According to LDA, As3 P5 Te6 (Pm) (remark: doubtful: it includes the strain energy of another functional's geometry) has an energy of mixing from Te3As4 and Te3P4 in the R-3m structure of 12.78 meV/atom.